DFT results

At the transition-state theory on PBE0-D3(BJ) level, the gas-phase reaction ZnH(tBu) → ZnH2 + Me2C=CH2 (remark: not checked against measurements) shows a decadic logarithm of k∞ in s⁻¹ at a temperature of 200 °C of -6.6, a decadic logarithm of k∞ in s⁻¹ at a temperature of 300 °C of -3.1 and a decadic logarithm of k∞ in s⁻¹ at a temperature of 400 °C of -0.6.
At the transition-state theory on ωB97M(2)//PBE0-D3(BJ) level, the gas-phase reaction SiMe(NMe2)3 → SiHMe(NMe2)2 + MeN=CH2 (remark: not checked against measurements) shows a decadic logarithm of k∞ in s⁻¹ at a temperature of 200 °C of -24.5, a decadic logarithm of k∞ in s⁻¹ at a temperature of 300 °C of -17.9 and a decadic logarithm of k∞ in s⁻¹ at a temperature of 400 °C of -13.3.
At the transition-state theory on r2SCAN-D4//PBE0-D3(BJ) level, the gas-phase reaction AlH2(OMe) → AlH + MeOH (remark: not checked against measurements) shows a decadic logarithm of k∞ in s⁻¹ at a temperature of 200 °C of -17.5, a decadic logarithm of k∞ in s⁻¹ at a temperature of 300 °C of -12.0 and a decadic logarithm of k∞ in s⁻¹ at a temperature of 400 °C of -8.2.
According to transition-state theory on r2SCAN-D4//PBE0-D3(BJ), the gas-phase reaction P(OiPr)3 → P(OH)(OiPr)2 + propene (remark: not checked against measurements) has a decadic logarithm of k∞ in s⁻¹ at a temperature of 200 °C of -9.9, a decadic logarithm of k∞ in s⁻¹ at a temperature of 300 °C of -5.8 and a decadic logarithm of k∞ in s⁻¹ at a temperature of 400 °C of -2.8.
According to transition-state theory on CCSD(T)//PBE0-D3(BJ), the gas-phase reaction SnCl3(NHiPr) → SnCl3(NH2) + propene (remark: not checked against measurements) has a decadic logarithm of k∞ in s⁻¹ at a temperature of 200 °C of -17.5, a decadic logarithm of k∞ in s⁻¹ at a temperature of 300 °C of -12.1 and a decadic logarithm of k∞ in s⁻¹ at a temperature of 400 °C of -8.2.
According to transition-state theory on PBE0-D3(BJ), the gas-phase reaction SiMe3(NEt2) → SiHMe3 + EtN=CHMe (remark: not checked against measurements) has a decadic logarithm of k∞ in s⁻¹ at a temperature of 200 °C of -23.7, a decadic logarithm of k∞ in s⁻¹ at a temperature of 300 °C of -17.3 and a decadic logarithm of k∞ in s⁻¹ at a temperature of 400 °C of -12.8.
At the transition-state theory on ωB97M(2)//PBE0-D3(BJ) level, the gas-phase reaction Cd(OtBu)2 → Cd(OH)(OtBu) + Me2C=CH2 (remark: not checked against measurements) shows a decadic logarithm of k∞ in s⁻¹ at a temperature of 200 °C of -13.6, a decadic logarithm of k∞ in s⁻¹ at a temperature of 300 °C of -8.7 and a decadic logarithm of k∞ in s⁻¹ at a temperature of 400 °C of -5.2.
According to transition-state theory on PBE0-D3(BJ), the gas-phase reaction AlMe2(NHiPr) → AlHMe2 + HN=CMe2 (remark: not checked against measurements; the saddle lies below the separated products) has a decadic logarithm of k∞ in s⁻¹ at a temperature of 200 °C of -1.7, a decadic logarithm of k∞ in s⁻¹ at a temperature of 300 °C of 0.9 and a decadic logarithm of k∞ in s⁻¹ at a temperature of 400 °C of 2.8.
According to transition-state theory on ωB97M(2)//PBE0-D3(BJ), the gas-phase reaction Zr(MeCp)(NMe2)3 → Zr(MeCp)H(NMe2)2 + MeN=CH2 (remark: not checked against measurements; the saddle lies below the separated products) has a decadic logarithm of k∞ in s⁻¹ at a temperature of 200 °C of -7.9, a decadic logarithm of k∞ in s⁻¹ at a temperature of 300 °C of -4.3 and a decadic logarithm of k∞ in s⁻¹ at a temperature of 400 °C of -1.8.
At the transition-state theory on PBE0-D3(BJ) level, the gas-phase reaction SeH(NiPr2) → Se + HNiPr2 (remark: not checked against measurements; the products need a change of spin) shows a decadic logarithm of k∞ in s⁻¹ at a temperature of 200 °C of -1.7, a decadic logarithm of k∞ in s⁻¹ at a temperature of 300 °C of 0.9 and a decadic logarithm of k∞ in s⁻¹ at a temperature of 400 °C of 2.8.
At the transition-state theory on PBE0-D3(BJ) level, the gas-phase reaction ZnCl(OtBu) → ZnCl(OH) + Me2C=CH2 (remark: not checked against measurements) shows a decadic logarithm of k∞ in s⁻¹ at a temperature of 200 °C of -12.5, a decadic logarithm of k∞ in s⁻¹ at a temperature of 300 °C of -7.8 and a decadic logarithm of k∞ in s⁻¹ at a temperature of 400 °C of -4.6.
According to transition-state theory on ωB97M-V//PBE0-D3(BJ), the gas-phase reaction Te(NHMe)2 → TeH(NHMe) + HN=CH2 (remark: not checked against measurements) has a decadic logarithm of k∞ in s⁻¹ at a temperature of 200 °C of -10.4, a decadic logarithm of k∞ in s⁻¹ at a temperature of 300 °C of -6.3 and a decadic logarithm of k∞ in s⁻¹ at a temperature of 400 °C of -3.3.
At the transition-state theory on r2SCAN-D4//PBE0-D3(BJ) level, the gas-phase reaction Hf(NMe2)3(NEt2) → HfH(NMe2)3 + EtN=CHMe (remark: not checked against measurements; the saddle lies below the separated products) shows a decadic logarithm of k∞ in s⁻¹ at a temperature of 200 °C of -4.6, a decadic logarithm of k∞ in s⁻¹ at a temperature of 300 °C of -1.6 and a decadic logarithm of k∞ in s⁻¹ at a temperature of 400 °C of 0.6.
According to transition-state theory on r2SCAN-D4//PBE0-D3(BJ), the gas-phase reaction Ti(NHMe)(OMe)3 → TiH(OMe)3 + HN=CH2 (remark: not checked against measurements; the saddle lies below the separated products) has a decadic logarithm of k∞ in s⁻¹ at a temperature of 200 °C of -9.2, a decadic logarithm of k∞ in s⁻¹ at a temperature of 300 °C of -5.4 and a decadic logarithm of k∞ in s⁻¹ at a temperature of 400 °C of -2.7.
At the transition-state theory on PBE0-D3(BJ) level, the gas-phase reaction SeH(vinyl) → Se + C2H4 (remark: not checked against measurements; the products need a change of spin) shows a decadic logarithm of k∞ in s⁻¹ at a temperature of 200 °C of -5.7, a decadic logarithm of k∞ in s⁻¹ at a temperature of 300 °C of -2.4 and a decadic logarithm of k∞ in s⁻¹ at a temperature of 400 °C of 0.0.
At the transition-state theory on PBE0-D3(BJ) level, the gas-phase reaction Ga(tBu)3 → GaH(tBu)2 + Me2C=CH2 (remark: not checked against measurements) shows a decadic logarithm of k∞ in s⁻¹ at a temperature of 200 °C of -2.1, a decadic logarithm of k∞ in s⁻¹ at a temperature of 300 °C of 0.6 and a decadic logarithm of k∞ in s⁻¹ at a temperature of 400 °C of 2.6.
According to transition-state theory on r2SCAN-D4//PBE0-D3(BJ), the gas-phase reaction Cu(OtBu) → Cu(OH) + Me2C=CH2 (remark: not checked against measurements; the program warned about an electronic state) has a decadic logarithm of k∞ in s⁻¹ at a temperature of 200 °C of -8.8, a decadic logarithm of k∞ in s⁻¹ at a temperature of 300 °C of -4.9 and a decadic logarithm of k∞ in s⁻¹ at a temperature of 400 °C of -2.1.
At the transition-state theory on CCSD(T)//PBE0-D3(BJ) level, the gas-phase reaction Ge(nBu)Cl3 → GeHCl3 + C4H8 (C4H8: 1-butene) (remark: not checked against measurements) shows a decadic logarithm of k∞ in s⁻¹ at a temperature of 200 °C of -24.0, a decadic logarithm of k∞ in s⁻¹ at a temperature of 300 °C of -17.5 and a decadic logarithm of k∞ in s⁻¹ at a temperature of 400 °C of -12.9.
At the transition-state theory on r2SCAN-D4//PBE0-D3(BJ) level, the gas-phase reaction PH2(NMe2) → PH3 + MeN=CH2 (remark: not checked against measurements) shows a decadic logarithm of k∞ in s⁻¹ at a temperature of 200 °C of -18.6, a decadic logarithm of k∞ in s⁻¹ at a temperature of 300 °C of -13.0 and a decadic logarithm of k∞ in s⁻¹ at a temperature of 400 °C of -9.1.
According to transition-state theory on ωB97M-V//PBE0-D3(BJ), the gas-phase reaction HfCl3(NHMe) → HfHCl3 + HN=CH2 (remark: not checked against measurements; the saddle lies below the separated products) has a decadic logarithm of k∞ in s⁻¹ at a temperature of 200 °C of -7.9, a decadic logarithm of k∞ in s⁻¹ at a temperature of 300 °C of -4.3 and a decadic logarithm of k∞ in s⁻¹ at a temperature of 400 °C of -1.7.
At the transition-state theory on r2SCAN-D4//ωB97M-V level, the gas-phase reaction SiH3(SiMe3) → SiH2 + SiHMe3 (remark: not checked against measurements; the saddle lies below the separated products) shows a decadic logarithm of k∞ in s⁻¹ at a temperature of 200 °C of -9.3, a decadic logarithm of k∞ in s⁻¹ at a temperature of 300 °C of -4.6 and a decadic logarithm of k∞ in s⁻¹ at a temperature of 400 °C of -1.4.
According to transition-state theory on CCSD(T)//PBE0-D3(BJ), the gas-phase reaction B(tBu)Cl2 → BHCl2 + Me2C=CH2 (remark: not checked against measurements) has a decadic logarithm of k∞ in s⁻¹ at a temperature of 200 °C of -7.3, a decadic logarithm of k∞ in s⁻¹ at a temperature of 300 °C of -3.9 and a decadic logarithm of k∞ in s⁻¹ at a temperature of 400 °C of -1.4.
At the transition-state theory on ωB97M(2)//PBE0-D3(BJ) level, the gas-phase reaction Ta(NEt)(OiPr)3 → Ta(NEt)H(OiPr)2 + Me2CO (remark: not checked against measurements; the saddle lies below the separated products) shows a decadic logarithm of k∞ in s⁻¹ at a temperature of 200 °C of -7.2, a decadic logarithm of k∞ in s⁻¹ at a temperature of 300 °C of -3.6 and a decadic logarithm of k∞ in s⁻¹ at a temperature of 400 °C of -1.0.
According to transition-state theory on CCSD(T)//PBE0-D3(BJ), the gas-phase reaction SiH3(OEt) → SiH2 + EtOH (remark: not checked against measurements) has a decadic logarithm of k∞ in s⁻¹ at a temperature of 200 °C of -22.0, a decadic logarithm of k∞ in s⁻¹ at a temperature of 300 °C of -15.8 and a decadic logarithm of k∞ in s⁻¹ at a temperature of 400 °C of -11.4.
At the transition-state theory on r2SCAN-D4//PBE0-D3(BJ) level, the gas-phase reaction TaCl4(OiPr) → TaCl4(OH) + propene (remark: not checked against measurements) shows a decadic logarithm of k∞ in s⁻¹ at a temperature of 200 °C of -3.0, a decadic logarithm of k∞ in s⁻¹ at a temperature of 300 °C of 0.0 and a decadic logarithm of k∞ in s⁻¹ at a temperature of 400 °C of 2.1.
According to transition-state theory on r2SCAN-D4//PBE0-D3(BJ), the gas-phase reaction Mo(NtBu)2(OiPr)2 → Mo(NtBu)2(OH)(OiPr) + propene (remark: not checked against measurements) has a decadic logarithm of k∞ in s⁻¹ at a temperature of 200 °C of -10.5, a decadic logarithm of k∞ in s⁻¹ at a temperature of 300 °C of -6.2 and a decadic logarithm of k∞ in s⁻¹ at a temperature of 400 °C of -3.2.
At the transition-state theory on r2SCAN-D4//PBE0-D3(BJ) level, the gas-phase reaction Ti(NEtMe)4 → TiH(NEtMe)3 + MeN=CHMe (remark: not checked against measurements) shows a decadic logarithm of k∞ in s⁻¹ at a temperature of 200 °C of -8.2, a decadic logarithm of k∞ in s⁻¹ at a temperature of 300 °C of -4.5 and a decadic logarithm of k∞ in s⁻¹ at a temperature of 400 °C of -2.0.
At the transition-state theory on r2SCAN-D4//PBE0-D3(BJ) level, the gas-phase reaction BCl2(OiPr) → BHCl2 + Me2CO (remark: not checked against measurements) shows a decadic logarithm of k∞ in s⁻¹ at a temperature of 200 °C of -8.8, a decadic logarithm of k∞ in s⁻¹ at a temperature of 300 °C of -4.9 and a decadic logarithm of k∞ in s⁻¹ at a temperature of 400 °C of -2.2.
According to transition-state theory on CCSD(T)//PBE0-D3(BJ), the gas-phase reaction Ca(OEt)2 → CaH(OEt) + MeCHO (remark: not checked against measurements; the saddle lies below the separated products) has a decadic logarithm of k∞ in s⁻¹ at a temperature of 200 °C of -6.2, a decadic logarithm of k∞ in s⁻¹ at a temperature of 300 °C of -1.8 and a decadic logarithm of k∞ in s⁻¹ at a temperature of 400 °C of 1.3.
At the transition-state theory on CCSD(T)//PBE0-D3(BJ) level, the gas-phase reaction SiH3(nBu) → SiH2 + butane (remark: not checked against measurements) shows a decadic logarithm of k∞ in s⁻¹ at a temperature of 200 °C of -18.4, a decadic logarithm of k∞ in s⁻¹ at a temperature of 300 °C of -12.8 and a decadic logarithm of k∞ in s⁻¹ at a temperature of 400 °C of -8.8.
According to transition-state theory on PBE0-D3(BJ), the gas-phase reaction AlH2(OiPr) → AlH + iPrOH (remark: not checked against measurements) has a decadic logarithm of k∞ in s⁻¹ at a temperature of 200 °C of -17.6, a decadic logarithm of k∞ in s⁻¹ at a temperature of 300 °C of -12.1 and a decadic logarithm of k∞ in s⁻¹ at a temperature of 400 °C of -8.3.
At the transition-state theory on PBE0-D3(BJ) level, the gas-phase reaction SiH3Ph → SiH2 + C6H6 (remark: not checked against measurements) shows a decadic logarithm of k∞ in s⁻¹ at a temperature of 200 °C of -15.6, a decadic logarithm of k∞ in s⁻¹ at a temperature of 300 °C of -10.5 and a decadic logarithm of k∞ in s⁻¹ at a temperature of 400 °C of -6.8.